{"formula": "In2Ge2O7", "sg": "#227", "xc": "Boltzmann equation in the hybrid HSE06", "mean width of the phonons, as a share of their frequency, in HSE06 at 300 K [%]": 8.6}
{"formula": "GaInAg2Te4", "sg": "#82", "xc": "perturbation theory (r2SCAN)", "electronic permittivity, as AMSET was given it": 9.8}
{"formula": "Zn4Pd4La3", "sg": "#71", "xc": "r2SCAN, with independent particles", "film's extinction coefficient k at 365 nm": 2.54, "film's refractive index n at 365 nm": 2.23}
{"formula": "CdMg2S3", "sg": "#9", "xc": "r2SCAN+rVV10", "energy of formation [eV/atom]": -1.36}
{"formula": "ZrGa2F6", "sg": "#164", "xc": "r2SCAN+rVV10", "net moment [μB/atom]": 0.00}
{"formula": "Ga4CdAs4Se", "sg": "#160", "xc": "r2SCAN", "net moment [μB/atom]": 0.00}
{"formula": "ScB12", "sg": "#225", "xc": "r2SCAN", "energy of formation [eV/atom]": -0.23}
{"formula": "Na3Sn", "sg": "I4/mmm", "xc": "r2SCAN", "net moment [μB/atom]": 0.00}
{"formula": "Ta3Ti2B6", "sg": "#65", "xc": "r2SCAN", "volume [Å³/atom]": 10.3}
{"formula": "Mg3Se2S", "sg": "#9", "xc": "HSE06", "calculated band gap [eV]": 3.81}
{"formula": "Ti6ON2", "sg": "Pnnm", "case": "(102) surface", "xc": "r2SCAN", "surface energy [J/m2]": 2.54}
{"formula": "Al3Nb12Ta(122) surface", "sg": "#47", "xc": "r2SCAN", "work function [eV]": 3.93}